When a surface Zn atom (bonded to 4 O, and to F of the adsorbate; 1.3 Å below the adsorbate-free surface's top heavy atom) beside reacted F2 (split into F (on Ga and Zn) and F (on Ga)) on a-InGaZnO4 (6.9 OH/nm²) (adsorbed at an areal density of 0.86/nm²) is calculated with PBEsol ΔSCF on r2SCAN+rVV10 geometries (remark: its lab check passed, but had no case like this; one small patch, and a learned potential made the glass; the surface is metastable, as it has a lower form; its calibration, in a metal, may not carry over; other products may be lower), the core-level Zn 2p3/2 binding energy (from the vacuum level of the adsorbate-free surface, calibrated to one measured line) is 1026.05 eV.
When a surface Zn atom (bonded to 3 O, and to N of the adsorbate; 1.1 Å below the adsorbate-free surface's top heavy atom) beside the adsorbed product of the step OH* + aniline → NHPh* + H2O on hydroxylated (0001) surface of wurtzite ZnO with 5.6 bridging OH groups per nm² (adsorbed at an areal density of 0.92/nm²) is calculated with PBEsol ΔSCF on r2SCAN+rVV10 geometries (remark: the slab has an unscreened polarization field; the slab's own field lowers the top's lines by roughly 0.2 eV against the substrate's; its calibration, in a metal, may not carry over; the product may have lower forms), the core-level Zn 2p3/2 binding energy (from the vacuum level of the adsorbate-free surface, calibrated to one measured line) is 1024.23 eV.